{"formula": "Sn3ZnO4", "sg": "Amm2, #38", "case": "two-dimensional structure, 3 ML", "xc": "BEEF-vdW", "remark": "doubtful", "electron affinity [eV]": 3.0}
{"formula": "Cd4Hg2S3Se3", "sg": "Pmm2, #25", "case": "point defect I(Se) (site 1 of 3), substituted fraction x = 1/6", "xc": "DFT (r2SCAN)", "lattice constant a [Å]": 4.328, "lattice constant b [Å]": 4.326, "lattice constant c [Å]": 18.18, "mean distance from the doped site to its 4 nearest neighbours [Å]": 3.011, "change in volume per atom [%]": 3.986}